With r2SCAN+rVV10, we obtain for the reaction NH3 → NH2* + H* (dissociative adsorption) on 2D h-BN (one layer) (A_cell = 1.35 nm²) a new H-N bond length in the product of 1.04 Å and a new N-B bond length in the product of 1.54 Å.